Relaxed structures from a DFT study of an ordered monolayer of the alkyne C14H26 (Si-H* + R-C≡CH → Si-CH=CHR*, R = dodecyl) on Si(111), with one H on each top Si atom

They can include metastable forms, forms that only their symmetry keeps from distorting, and reference structures, such as a clean host or a free molecule. Many lattices were held, and may come from another functional. Learned potentials proposed many of the starting structures, and made any amorphous part.

A slab (28 C, 58 H and 18 Si atoms), relaxed in rev-vdW-DF2 with the first 9 atoms held:
104
Lattice="-5.7655 3.3287 0 -5.7655 -3.3287 0 0 0 48" pbc="T T F"
H -3.844 -2.219 1
H -5.766 1.11 1
H -1.922 1.11 1
Si -3.844 -2.219 2.496
Si -5.766 1.11 2.496
Si -1.922 1.11 2.496
Si -7.687 0 3.28
Si -3.844 0 3.28
Si 0 0 3.28
Si -5.776 -3.316 5.635
Si -7.683 0.001 5.636
Si -3.839 -0.011 5.639
Si -7.677 2.211 6.45
Si -3.856 2.219 6.386
Si -5.765 -1.098 6.455
Si -3.856 2.209 8.721
Si -5.763 -1.106 8.826
Si -7.65 2.197 8.817
Si -9.601 1.077 9.535
Si -1.952 1.114 9.526
Si -5.71 1.096 9.656
H -9.631 0.983 11.041
C -2.19 1.094 11.379
H -1.908 -0.983 11.498
C -5.596 1.204 11.545
H -8.225 -1.31 11.911
H -5.404 2.218 11.937
C -2.142 -0.066 12.049
H -5.943 -0.81 12.058
C -5.77 0.209 12.435
H -4.096 -1.582 13.334
H -8.325 0.9 13.324
C -2.361 -0.289 13.504
C -3.099 -1.593 13.805
C -5.771 0.332 13.948
H -1.375 -0.333 14.01
H -2.878 0.576 13.954
H -6.077 -1.773 14.224
H -7.555 -0.841 14.246
H -6.208 1.299 14.249
H -4.736 0.361 14.328
C -6.515 -0.836 14.611
C -3.21 -1.82 15.305
H -9.249 -0.639 15.264
H -10.747 0.269 15.286
C -9.73 0.248 15.713
H -7.959 1.49 15.738
H -3.691 -0.939 15.768
C -6.518 -0.883 16.146
H -1.02 0.304 16.279
H -2.518 1.204 16.298
H -5.483 -0.874 16.525
H -6.98 0.032 16.554
C -7.254 -2.115 16.692
C -9.809 0.082 17.227
H -4.306 1.264 17.24
H -5.809 2.162 17.256
H -8.788 0.076 17.648
H -4.524 -2.355 17.667
C -4.788 2.157 17.676
C -7.305 -2.235 18.22
H -3.305 -0.159 18.294
H -7.569 2.273 18.276
H -6.28 -2.234 18.629
H -7.782 -1.336 18.649
C -2.281 -0.159 18.706
H -5.117 -0.135 19.227
H -6.62 0.763 19.245
C -4.857 2.012 19.194
H -3.834 2.011 19.609
H -5.337 2.907 19.627
C -5.597 0.761 19.659
C -2.348 -0.301 20.231
H -4.113 -1.555 20.302
H -8.376 0.878 20.286
H -1.325 -0.3 20.644
C -3.089 -1.554 20.714
H -2.827 0.596 20.662
H -5.92 -1.522 21.226
H -7.423 -0.626 21.242
C -5.66 0.625 21.179
H -4.636 0.625 21.589
H -6.137 1.522 21.608
C -6.399 -0.623 21.654
C -3.152 -1.686 22.241
H -9.18 -0.506 22.317
H -10.681 0.389 22.332
H -7.892 1.647 22.649
H -3.629 -0.786 22.666
C -9.656 0.395 22.74
C -6.461 -0.754 23.175
H -0.952 0.412 23.249
H -2.467 1.311 23.27
C -7.197 -2.007 23.638
H -5.438 -0.749 23.583
H -6.942 0.142 23.599
C -9.713 0.275 24.269
H -4.197 1.432 24.422
H -5.724 2.331 24.437
H -4.434 -2.155 24.688
H -7.23 -2.086 24.737
H -8.686 0.283 24.675
C -4.678 2.357 24.776
H -4.686 2.323 25.877
